PET-MAD-S 1.6 (machine-learned potential) gives Al2 As1 Ga1 Sb2 in Imm2, No. 44 a formation energy of -0.3 eV atom⁻¹.

PBE+D3(BJ) predicts that a sheet of 4H-SnS2 in P63mc (1 layer) has a formation energy of -0.5 eV atom⁻¹.

GGA-PBE gives Pd1 Si2 Ti1 in P2$_1$/m, No. 11 (remark: doubtful: it includes the strain energy of another functional's geometry) a formation energy of -0.5 eV atom⁻¹.

In the lab, CdTe (F-43m) shows a formation enthalpy of -92.5 kJ/mol (single crystal, 298 K). GGA-PBEsol predicts that zinc-blende CdTe in F-43m has a formation energy of -0.4 eV atom⁻¹.

GGA-PBE predicts that Cr1 Mo2 N3 in R32, No. 155 (remark: doubtful: it includes the strain energy of another functional's geometry) has a formation energy of -0.4 eV atom⁻¹.

GGA-PBE gives ordered Ba$_{0.5}$Sr$_{0.5}$HfO$_3$ in I$\bar{4}$2m, No. 121 a formation energy of -3.5 eV atom⁻¹.

vdW-DF-cx predicts that a sheet of Hg2PI in R3m (1 layer) has a formation energy of -0.1 eV atom⁻¹.

AM05 gives Rb2N2O3Se2S in Pm a formation energy of -0.6 eV atom⁻¹.

GGA-PBEsol gives ordered In$_{0.4}$Ga$_{0.6}$Sb in Imm2, No. 44 a formation energy of -0.1 eV atom⁻¹.

Experimentally, Br3 Ti1 (BiI3 type, R-3) has a formation enthalpy of -553 kJ/mol. PBE+D3(BJ) predicts that Br3 Ti1 in P$\bar{1}$, No. 2 has a formation energy of -1.4 eV atom⁻¹.

PBE+D3(BJ) gives GaAl2InO6 in Cm (remark: doubtful: it includes the strain energy of another functional's geometry) a formation energy of -2.3 eV atom⁻¹.

GGA-PBE gives ordered Cd$_{0.5}$Hg$_{0.5}$Se$_{0.5}$Te$_{0.5}$ in R3m, No. 160 a formation energy of -0.4 eV atom⁻¹.

PET-MAD-S 1.6 (machine-learned potential) gives ordered In$_{0.5}$Al$_{0.5}$As$_{0.5}$Sb$_{0.5}$ in Pm, No. 6 a formation energy of -0.3 eV atom⁻¹.

LDA predicts that MgZnO2 in Cmmm has a formation energy of -2.3 eV atom⁻¹.

As measured, TiO2 (P42/mnm) has a formation enthalpy of -944.75 kJ/mol, or -3.2639 eV/atom (rutile, 298.15 K, oxygen combustion calorimetry). LDA gives rutile TiO$_2$ (remark: doubtful: it includes the strain energy of another functional's geometry) a formation energy of -3.4 eV atom⁻¹.

PET-OMat-S (machine-learned potential) predicts that Cr1 N2 Nb2 W1 in P4mm, No. 99 has a formation energy of -0.7 eV atom⁻¹.

GGA-PBEsol gives ordered Sn$_{0.1875}$Si$_{0.125}$Ge$_{0.6875}$ in Pm, No. 6 a formation energy of 0.1 eV atom⁻¹.

GGA-PBE predicts that C1 Hf3 N1 Zr1 in Amm2, No. 38 (remark: doubtful: it includes the strain energy of another functional's geometry) has a formation energy of -1.0 eV atom⁻¹.

GGA-PBE predicts that N2 Ta1 V1 in P$\bar{6}$, No. 174 has a formation energy of -1.0 eV atom⁻¹.

SevenNet-l3i5 (machine-learned potential) predicts that In2 Li3 Mg2 Ni1 in P$\bar{4}$m2, No. 115 has a formation energy of -0.2 eV atom⁻¹.

MACE-MPA-0 (machine-learned potential) predicts that PdNiGe2 in P21/m has a formation energy of -0.4 eV atom⁻¹.

GGA-PBEsol gives ordered Mo$_{0.5}$W$_{0.5}$MnCo$_2$P$_2$ in Pm, No. 6 a formation energy of -0.7 eV atom⁻¹.

PET-OMat-S (machine-learned potential) gives Cd1 Cu4 Mn1 S8 Sn2 in Amm2, No. 38 a formation energy of -0.4 eV atom⁻¹.

r²SCAN+rVV10 gives a sheet of HfTaTe4 in P2/m (1 layer) (remark: doubtful: it includes the strain energy of another functional's geometry) a formation energy of -0.6 eV atom⁻¹.

PET-MAD-S 1.6 (machine-learned potential) gives ordered AlSb$_{0.2}$P$_{0.2}$As$_{0.6}$ in Cm, No. 8 a formation energy of -0.5 eV atom⁻¹.

PET-MAD-S 1.6 (machine-learned potential) predicts that As7 Ga2 In6 N1 in Pm, No. 6 has a formation energy of -0.2 eV atom⁻¹.

GGA-PBE gives ordered Li$_2$Se$_{0.25}$S$_{0.75}$ in Pm$\bar{3}$m, No. 221 a formation energy of -1.3 eV atom⁻¹.

GGA-PBE gives HfMo in Cmmm a formation energy of 0.1 eV atom⁻¹.

GGA-PBE predicts that Ag1 Cu1 In4 in I422, No. 97 has a formation energy of 0.0 eV atom⁻¹.

PBE+D3(BJ) gives a sheet of 1T-VTe$_2$ (1-layer) a formation energy of -0.2 eV atom⁻¹.

Measurements on BiI (C2/m) find a formation enthalpy of -13.33 kcal/mol (298 K). r²SCAN predicts that β-BiI in C2/m, No. 12 (remark: doubtful: it includes the strain energy of another functional's geometry) has a formation energy of -0.5 eV atom⁻¹.

PET-MAD-S 1.6 (machine-learned potential) gives Hf1 Mo1 P2 in Imm2, No. 44 a formation energy of -1.0 eV atom⁻¹.